DFT results

r2SCAN+rVV10 run on Y10C4I11 (C2/m, no. 12) finished: enthalpy of formation = -1.26 eV per atom
r2SCAN run on cubic ScB12 finished: enthalpy of formation = -0.23 eV per atom
r2SCAN run on RuBe2Ga (Fm-3m, no. 225) finished: enthalpy of formation = -0.10 eV per atom
r2SCAN run on NaLa3Zn4I2 (R-3m, no. 166) finished: enthalpy of formation = -0.80 eV per atom
PBE run on K2As2P (C2/m, no. 12) finished: enthalpy of formation = -0.36 eV per atom
r2SCAN+rVV10 run on Cs2Ni3S4 (Fmmm, no. 69) finished: enthalpy of formation = -0.91 eV per atom
r2SCAN run on BaPbAlTaO6 (F-43m, no. 216) finished: enthalpy of formation = -2.86 eV per atom
r2SCAN run on WBeB (P63/mmc) finished: enthalpy of formation = -0.28 eV per atom
r2SCAN run on LiCaPd2Sb2 (P-3m1) finished: enthalpy of formation = -0.81 eV per atom
r2SCAN run on Ac2RhTl4In4 (P4/mmm, no. 123) finished: enthalpy of formation = -0.44 eV per atom
r2SCAN+rVV10 run on AgGaGeSe4 (I-4, no. 82) finished: enthalpy of formation = -0.43 eV per atom
r2SCAN run on A15 Nb3Au finished: enthalpy of formation = -0.13 eV per atom
r2SCAN+rVV10 run on Zn(NO3)2 (R-3, no. 148) finished: enthalpy of formation = -0.64 eV per atom; vs lab value: Zn(NO3)2 (Pa-3): formation enthalpy -483.7 kJ/mol (298 K)
r2SCAN+rVV10 run on GeP (P63/mmc) finished: enthalpy of formation = -0.01 eV per atom; vs lab value: GeP (C2/m): formation enthalpy -21 kJ/mol, or -0.109 eV/atom (298.15 K)
r2SCAN run on Sb2(AsO4)(PO4) (P-1, no. 2) finished: enthalpy of formation = -1.70 eV per atom
r2SCAN run on Y3Ga2As2 (R-3m, no. 166) finished: enthalpy of formation = -1.35 eV per atom